Computed values

At the ωB97M-V/SMD//B3LYP-D4 level, the aqueous cleavage of the Si-O bond of Si(OH)2-O in the ring Si(OH)2O(Si(OH)2O) (a cluster model of strained SiO2) by HF2⁻ (with 3 extra explicit water molecules and 1 M etchant, via an associative route) (remark: this method missed its lab check) shows a relative electronic energy of the pre-reactive complex (separated reactants set to zero) of -70.1 kJ mol⁻¹, a ΔE_elec of TS1 (Si-F formation) vs. separated reactants of -57.7 kJ mol⁻¹, an electronic energy of the intermediate adduct with respect to the isolated reactants of -120.4 kJ mol⁻¹, a ΔE(TS2, Si–O cleavage + H transfer) vs. separated reactants of -110.4 kJ mol⁻¹ and an Eel(product complex) − Eel(separated reactants) of -179.4 kJ mol⁻¹.
According to ωB97M-V/SMD//B3LYP-D4, Si-Si bond cleavage in SiH2(SiH3)-SiH3 (a cluster model of silicon) by NH3 in aqueous solution (direct mechanism with no adduct intermediate, 3 additional explicit waters, etchant concentration 1 mol/L) (remark: this method missed its lab check) has a relative electronic energy of the pre-reactive complex (separated reactants set to zero) of -20.5 kJ mol⁻¹, an electronic energy of the first transition state relative to the separated reactants (Si-N forms and Si-Si breaks) of 80.6 kJ/mol, an electronic energy of the reaction intermediate (bond broken, new group bound to the centre) relative to the isolated reactants of 77.7 kJ mol⁻¹, an electronic energy of TS2 (2 H transfers) relative to the separated reactants of 102.9 kJ mol⁻¹ and an Eel(product complex) − Eel(separated reactants) of -78.3 kJ mol⁻¹.
According to ωB97M-V/SMD//B3LYP-D4, the cleavage of the Ga–O bond by H3PO4 in water for the GaF2(H2O)-OGa(OH)2(H2O) cluster model of Ga2O3 (3 additional explicit water molecules, 1 M etchant, pathway in which the metal first binds the incoming group) (remark: this method missed its lab check; includes the metal's uptake of water; the metal may hold too few waters; forms with a further bridge, which can be much lower, were left out) has a relative electronic energy of the pre-reactive complex (separated reactants set to zero) of -114.1 kJ mol⁻¹, a ΔE_elec of TS1 (Ga-O formation) vs. separated reactants of -88.4 kJ mol⁻¹, an electronic energy of intermediate I1 (bond retained, non-aqua ligand newly attached to the metal) measured from the separated-reactant limit of -106.6 kJ mol⁻¹, an electronic energy of TS2 (3 H transfers) relative to the separated reactants of -99.5 kJ mol⁻¹, an electronic energy of the second intermediate (bond intact, new non-water ligand on the metal) relative to separated reactants of -141.5 kJ mol⁻¹ and a ΔEel of the Ga–O bond-breaking transition state TS3 vs. separated reactants of -100.4 kJ mol⁻¹.
According to ωB97M-V/SMD//B3LYP-D4, the aqueous cleavage of the Al-O bond of Al(OH)2(H2O)-OSi(OH)3 (a cluster model of a silicate of Al) by HF2⁻ with NH4⁺ (3 additional explicit water molecules, 1 M preassociated etchant, incoming ligand binds to the metal first) (remark: this method missed its lab check; includes the metal's uptake of water; the metal may hold too few waters; forms with a further bridge, which can be much lower, were left out) has a relative electronic energy of the pre-reactive complex (separated reactants set to zero) of -86.4 kJ mol⁻¹, an electronic energy of the first saddle point (Al–F bond making with H transfer) relative to the separated-reactant asymptote of -70.6 kJ mol⁻¹, an electronic energy of intermediate I1 (bond retained, non-aqua ligand newly attached to the metal) measured from the separated-reactant limit of -130.8 kJ mol⁻¹, a relative electronic energy of TS2 (Al–F bond forming, separated reactants = 0) of -106.1 kJ mol⁻¹, an electronic energy of the second intermediate (bond intact, new non-water ligand on the metal) relative to separated reactants of -163.2 kJ mol⁻¹ and an electronic energy of the third saddle point (H transfer) relative to the separated-reactant limit of -105.2 kJ mol⁻¹.
According to ωB97M-V/SMD//B3LYP-D4, the reaction of the HF2⁻ anion with Si(NH2)3–NHBH2 (model compound for SiBN) that cleaves the Si–N linkage in water (with 3 extra explicit water molecules and 1 M etchant, via an associative route) (remark: this method missed its lab check) has a relative electronic energy of the pre-reactive complex (separated reactants set to zero) of -47.2 kJ mol⁻¹, a ΔE_elec of TS1 (Si-F formation) vs. separated reactants of -38.7 kJ mol⁻¹, a ΔE_elec of the first intermediate (adduct) vs. separated reactants of -102.4 kJ mol⁻¹, a relative electronic energy of TS2 (H transfer, separated reactants as zero) of 0.0 kJ mol⁻¹, a relative electronic energy of the second intermediate (adduct, separated reactants set to zero) of -20.8 kJ mol⁻¹ and a relative electronic energy of TS3 (Si–N scission with H transfer, separated reactants = 0) of 0.9 kJ mol⁻¹.